| Crystal | Symmetry | Method | Remark | E$_f$ [eV atom⁻¹] |
|---|---|---|---|---|
| C1 N4 Nb2 Ti3 | Cm, monoclinic | r2SCAN+SOC | doubtful: it includes the strain energy of another functional's geometry | -1.51 |